Computed values

We ran r2SCAN on HSE06 geometries on Mn at the Ga position neighboring Ca at the Ga position in wurtzite gallium(III) nitride [P6₃mc, #186] (charge +1, spin 1, about Cs symmetry, nucleus: Mn with 4 N at 1.73 to 1.83 Å, part of the defect and with the most spin) (remark: transition-metal guests' couplings missed their lab check; the orbital term is left out, and may be large) and found that its ⁵⁵Mn Fermi contact parameter is -55.6 MHz and its axial hyperfine constant b(⁵⁵Mn) (A∥ = A_iso + 2b) is 13.8 MHz.